Calculations on a cubic GaP(110)/tetragonal CuGaSe<sub>2</sub>(110) junction with r2SCAN+rVV10 yield a W<sub>sep</sub> of 1.56 J/m², a shortest nearest-neighbor distance across the interface of 2.21 Å and an interfacial dipole energy of 0.0133 eV.
With r2SCAN+rVV10, we obtain for a cubic TaN(100)/tetragonal ZrO<sub>2</sub>(001) junction (remark: this method failed a lab check: work of separation) a W<sub>sep</sub> of 2.38 J/m².
Calculations on a rock-salt LiF(100)/cubic CdSe(100) heterostructure with r2SCAN+rVV10 with HSE06 band edges yield a VBM of LiF relative to CdSe of -4.41 eV and a CBM of LiF relative to CdSe of 6.05 eV.
Calculations on Pt(111) on Y2SiO5(−111) (X2 oxyorthosilicate structure) with r2SCAN+rVV10 (remark: this method failed a lab check: a work of adhesion's change between two substrates) yield a W<sub>sep</sub> of 1.21 J/m², a work of adhesion (limited to the metal's work of cohesion) of 1.21 J/m² and a wetting angle of 115 degrees.
Calculations on a cubic LuS(100)/cubic MgS(100) junction with r2SCAN+rVV10 (remark: this method failed a lab check: work of separation) yield a W<sub>sep</sub> of 1.30 J/m².
Calculations on the β-Ga<sub>1.75</sub>Al<sub>0.25</sub>O<sub>3</sub>/β-Ga<sub>0.5</sub>Al<sub>1.5</sub>O<sub>3</sub> interface (substrate: β-Al<sub>0.5</sub>Ga<sub>1.5</sub>O<sub>3</sub>(−201)) with a dielectric-dependent hybrid + SOC (remark: this method failed a lab check: barrier for holes) yield a VBM of β-Ga1.75Al0.25O3 relative to β-Ga0.5Al1.5O3 of 0.374 eV.
Calculations on a cubic ZrN(100)/monoclinic TiO(20-1) junction, coincidence cell 2 with r2SCAN+rVV10 yield a W<sub>sep</sub> of 1.67 J/m², a shortest nearest-neighbor distance across the interface of 2.20 Å and a contact potential of -0.416 eV.
Calculations on Ca<sub>2</sub>IrO<sub>6</sub>Ta [P2<sub>1</sub>/c] with GGA-PBEsol yield a net magnetic moment μ of 0.00 μB per atom.
With r2SCAN+rVV10, we obtain for Pm-3m TbHg(100) on F-43m ZnSe(100) a shortest nearest-neighbor distance across the interface of 2.72 Å and an interfacial dipole energy of -2.42 eV.
Calculations on a cubic BaF<sub>2</sub>(110)/tetragonal CuAlS<sub>2</sub>(110) junction with r2SCAN+rVV10 yield a W<sub>sep</sub> of 0.652 J/m², a shortest nearest-neighbor distance across the interface of 1.70 Å and an interfacial dipole energy of -1.74 eV.
With r2SCAN+rVV10, we obtain for an AlB2-type YbSi<sub>2</sub>(10-11)/trigonal La<sub>2</sub>O<sub>3</sub>(0001) junction (remark: this method failed a lab check: work of separation) a W<sub>sep</sub> of 1.02 J/m².
With r²SCAN, we obtain for the InAs(110)–Be interface an interfacial energy σ of 1.70 J/m².
With DD-r2SCANH with spin-orbit coupling, we obtain for Ba<sub>3</sub>O<sub>5</sub>Ti [R3c] a DD-r²SCANH E<sub>g</sub>(min. direct) − E<sub>g</sub>(fundamental) of 0.00 eV.
Calculations on a cubic ZrO<sub>2</sub>(110)/cubic Y<sub>2</sub>O<sub>3</sub>(110) junction with r2SCAN+rVV10 yield a W<sub>sep</sub> of 3.11 J/m², a shortest nearest-neighbor distance across the interface of 2.10 Å and an interfacial dipole energy of 1.15 eV.
With HSE06 + SOC, we obtain for the GaSb<sub>0.4375</sub>As<sub>0.5625</sub>/GaAs interface (substrate: GaAs(001)) a CBM of GaAs relative to GaSb0.4375As0.5625 of -0.151 eV, a VBM of GaSb0.4375As0.5625 relative to GaAs of 0.661 eV, a calculated E<sub>g</sub>(GaSb0.4375As0.5625) of 0.794 eV and a calculated E<sub>g</sub>(GaAs) of 1.30 eV.
Calculations on D019 yttrium trialuminide [P6<sub>3</sub>/mmc] with r²SCAN yield a −ΔE for reaction with Mg(s) of 0.00 eV per Mg atom and a relative mass increase Δm/m<sub>0</sub> for the first Mg uptake step of 0.0 %.
Calculations on Ca2HfGeO6 [P21/c] (start: r²SCAN) with GW (G0W0@r2SCAN) yield a calculated electronic band gap of 7.08 eV.
With r2SCAN+rVV10 with HSE06 band edges, we obtain for tetragonal Ta<sub>2</sub>Ni(101)/cubic CaO(100) (remark: this method failed a lab check: a barrier's change between two metals on one substrate) a barrier height Φ<sub>Bn</sub> of 1.08 eV and a barrier height Φ<sub>Bp</sub> of 4.23 eV.
With r2SCAN+rVV10, we obtain for an orthorhombic RuB<sub>2</sub>(001)/tetragonal SnO<sub>2</sub>(110) junction, coincidence cell 4 (remark: this method failed a lab check: work of separation) a W<sub>sep</sub> of 2.07 J/m².
Calculations on Os(0001) on Ta-terminated Ta<sub>2</sub>N(10−11) with r2SCAN+rVV10 yield a W<sub>sep</sub> of 5.44 J/m², a work of adhesion (limited to the metal's work of cohesion) of 5.44 J/m² and a film–substrate separation of 1.88 Å.
Calculations on fluorite-type NiSi<sub>2</sub>(110)/cubic GaP(110) with r2SCAN+rVV10 with HSE06 band edges (remark: this method failed a lab check: a barrier's change between two metals on one substrate) yield a barrier height Φ<sub>Bn</sub> of 1.05 eV and a barrier height Φ<sub>Bp</sub> of 1.16 eV.
With r2SCAN+rVV10, we obtain for a cubic CsF(100)/cubic SrTiO<sub>3</sub>(100) junction a W<sub>sep</sub> of 0.712 J/m², a shortest nearest-neighbor distance across the interface of 1.95 Å and an interfacial dipole energy of -2.08 eV.
Calculations on a hexagonal AuSn(10-11)/cubic GaN(100) junction with r2SCAN+rVV10 (remark: this method failed a lab check: work of separation) yield a W<sub>sep</sub> of 2.91 J/m².
Calculations on the (211) face of Er<sub>4</sub>Ga<sub>6</sub>Ir<sub>7</sub> [Im-3m] with r²SCAN yield a surface energy of 1.71 J/m².